Calculated properties

When hydrogen interstitial in melt-quenched amorphous InGaZnO4 (3 K/ps) is calculated with DD-PBE0 (remark: a learned potential made the glass; not checked against measurements; some of its traps are shallow in r2SCAN, and may ionise in a larger cell), the spread (1σ) of the +1/-1 defect transition level over sites is 0.18 eV and the standard deviation of the (+1/-1) charge transition level over sites, after any downhill hop in each charge state is 0.18 eV.